{"compound": "La4Ti2Zn2Bi3AsO4", "space_group": "Fmm2", "method": "r²SCAN", "mean nearest-neighbour (NN) distance of bismuth for a coordination number of 4 [Å]": 2.811}
{"compound": "Au3Sn3Bi2Sb", "space_group": "P1, triclinic", "method": "r²SCAN", "mean nearest-neighbour (NN) distance of bismuth for a coordination number of 4 [Å]": 2.960}